Simulation summary

compound & space group & system & method & remark & result \\
\hline
wurtzite GaN & #186 & Mn atom occupying a Ga lattice site adjacent to a Be atom occupying a Ga lattice site, charge +1, Cs symmetry, local vibrational mode: the 2nd highest of 3 found about its light atoms, in a phonon gap & HSE06 at r2SCAN's lattice & its lab check passed, but had no case like this & harmonic frequency ω 464 cm^-1 \\
ZrO$_2$:Mg (Pca2₁, 6.25% cation-site substitution, 3.12% of O sites vacant for charge balance) & - & 0% biaxial strain relative to the polar phase's (111) plane, lowest-energy orientation for this phase, one Zr$_{30}$Mg$_2$O$_{62}$ SQS cell & r²SCAN & not checked against measurements & shortest edge length of the pseudo-cubic unit cell 5.064 Å; intermediate axis length of the pseudocubic unit cell 5.108 Å; longest pseudocubic lattice parameter 5.250 Å \\
3C-SiC & - & native Si interstitial, μ$_{tot}$(q = +4) = 0 μB, μ$_{tot}$(q = +3) = 1 μB & DD-r2SCAN & - & (4+/3+) transition level above the valence band 1.65 eV; (4+/3+) transition level below the conduction band 0.95 eV \\
cubic Sc$_2$O$_3$ & - & interstitial H adjacent to a Mg atom occupying a Sc lattice site, charge 0, C1 symmetry, local vibrational mode: the 2nd highest of 3, a bend or wag of H across its bond to O & r²SCAN & - & harmonic frequency ω 1192 cm^-1; harmonic LVM frequency ω after D-for-H substitution at the defect 863 cm^-1 \\
cubic Y$_2$O$_3$ & #206 & O vacancy defect adjacent to an Al atom occupying an Y lattice site, ground-state configuration in each charge state & HSE & not checked against measurements & relaxation volume in charge state +2 with the Fermi level at the valence band maximum -11.9 Å³; relaxation volume in charge state +2 with the Fermi level at the conduction band minimum -2.7 Å³; minimum dE_f/dε over defect orientations for biaxial tensile strain in the (001) plane, q = +2, E$_F$ at the VBM 109 meV/%; max. slope of formation energy vs. (001) biaxial tensile strain across orientational variants of the defect, q = +2, E$_F$ = VBM 120 meV/%; strain derivative of the defect formation energy for uniaxial stress along [110] (tensile strain positive), charge state +2, E$_F$ at the VBM, minimum over defect orientations 3 meV/%; formation energy change per unit tensile strain under [110] uniaxial stress, highest value over orientations, q = +2, E$_F$ at the valence band maximum 94 meV/% \\
decomposition of surface-bound HCOOH to surface-bound HCOO and H on Mo(321) with 6.3 coadsorbed Br atoms per nm² & - & simulation cell of 1.11 nm² in the surface plane & r2SCAN+rVV10//rev-vdW-DF2 & the same calculation in rev-vdW-DF2 missed its lab check on clean surfaces' barriers & activation barrier relative to the adsorbed reactant 0.41 eV; reverse activation barrier from the separately adsorbed products 1.45 eV; ΔE$_{TS}$ relative to the clean surface (gas-phase reference for both) 0.62 eV \\
hydroxylated m-ZrO$_2$($\bar{1}$11) at a bridging OH coverage of 4.5 nm⁻² & - & F atom (bonded to Si) of intact adsorbed SiF4, coverage 0.75 × 10¹⁴ cm⁻² & r2SCAN on r2SCAN+rVV10 geometries & a bond of the surface opens & Bader atomic charge q(F) in the electronic ground state -0.84 e; F Bader charge (core-hole state, incl. hole charge) 0.00 e; gain in QTAIM electron population of the adsorbate due to the core hole (exaggerates the charge transfer) 0.16 \\
otherwise Cl-terminated Si(001)-(2×1) & - & reaction SnCl2(g) → SnCl2* (addition to dangling bonds; the Sn atom bridges the two sites) at the two atoms of one dimer (bare Ge and bare Ge), periodic cell with a 2.36 nm² cross section & r2SCAN+rVV10 & its k-points omit Γ, so the gap may be too wide & vacuum-aligned highest occupied eigenvalue of the initial slab -6.19 eV; slab ε$_{LUMO}$ referenced to the vacuum level (before reaction) -4.97 eV \\
alpha-Al$_2$O$_3$ & - & Ge atom occupying an Al lattice site adjacent to a Ca atom occupying an Al lattice site, ground-state configuration in each charge state & DD-r2SCAN & not checked against measurements & (2+/1+) double donor level above the valence band 1.30 eV; pressure derivative of the (+2/+1) level position above the valence-band maximum -10 meV/GPa; pressure coefficient of E$_C$ − ε(+2/+1) 61 meV/GPa \\
Ta & #229 & B–vacancy complex, B coordination: 9 Ta, incl. E$_f$(vacancy), B source: B$_2$H$_6$, H$_2$ released & PBEsol on rescaled r2SCAN geometries & not checked against measurements & energy of solution ΔE$_{sol}$ (ZPE not included) 1.97 eV; ZPE-corrected solution energy (ZPE from r2SCAN) 1.58 eV \\
TiSi2 & Fddd & Ir migration by the vacancy mechanism, on Ti's site, paired with a vacancy of Ti, axes a < b < c & r²SCAN & - & QTAIM (Bader) net atomic charge of Ir at the saddle point -1.50 e; m_Ir at the TS 0 Bohr magnetons; V$_{rel}$ (saddle point) 2.2 Å³; closest Ir-Si contact in the saddle-point configuration 2.46 Å; closest Ir-Ti contact in the saddle-point configuration 3.10 Å \\
indium zinc oxide (amorphous, 1 In per 3 Zn) & - & 12 O atoms (those within 4 Å of the defect) at an O vacancy (charge 0; the missing O was bonded to 2 In and 1 Zn; nearest metals In at 2.0 Å, In at 2.1 Å, Zn at 2.6 Å, Zn at 2.8 Å and Zn at 3.4 Å) & r²SCAN & not checked against measurements; a learned potential made the glass; it may ionize in a larger cell & mean initial-state chemical shift in O 1s binding energy with respect to the same sites in the defect-free host 0.01 eV \\
first transition state in the aqueous cleavage of the Ge-O bond of Ge(OH)3-OH by water & - & 3 further explicit waters, in pure water, associative path; at this point: Ge-O forms & ωB97M-V/SMD//B3LYP-D4 & - & Wiberg bond index of the Ge–O bond to the leaving group 0.72; intrinsic atomic orbital partial charge on the central germanium atom 1.76 e; IAO-derived partial atomic charge on the O being displaced -0.84 e; Wiberg bond index of the forming Ge–O bond 0.17 \\
the reaction (CH3)3CNH2* → CH3C(CH2)(CH3)NH2* + H* on Ir(111) precovered with 1.9 (MeCp) per nm² & - & 1.61 nm² cell & harmonic transition-state theory on rev-vdW-DF2 & this method missed its lab check on clean surfaces' barriers; any barrier to entering the layer is left out; may be too fast, as any rise to the separated fragments isn't counted & common logarithm of the reaction probability per surface collision from the gas phase at 300 °C, layer blocking not included -1.3 \\
a vacancy of O at the 180° domain wall on (010) in polar orthorhombic (Pca21) HfO2 & - & with the tetragonal pattern reversed and the polar layers in register, which is locally Pbca, at +1% biaxial strain across the polar axis, charge +2, defect at (0.25, 0.75, 0.25) of the non-polar parent's cell, 3-fold O site, one defect per 53 Å² of wall, wall moving with oxygen crossing the cation plane & r2SCAN+rVV10 & not checked against measurements & domain-wall propagation barrier in the absence of the defect, at equal wall area 0.860 eV \\
(100) germanium substrate, originally bare with buckled dimers in a p(2×2) pattern, that has taken up 4.7 × 10¹⁴ HCl/cm² & - & recoil ejection of H from the surface, 3.377 eV primary knock-on atom H, 0.50 Å deeper than the outermost atom, 1 H–Ge bond to the slab, directed along the normal toward vacuum, 1.28 nm² cell, 0 K, one simulation & r2SCAN molecular dynamics & - & highest force resisting the escape of H from the surface 2.99 eV/Å; height gained by the hydrogen atom at the force maximum 0.53 Å; off-normal flight angle at the point of H escape 21 °; E$_{kin}$,∥(H) on clearing the surface 0.02 eV; kinetic energy in the slab upon escape of the hydrogen atom 0.04 eV; largest slab-atom displacement at the moment the ejected H comes clear 0.14 Å \\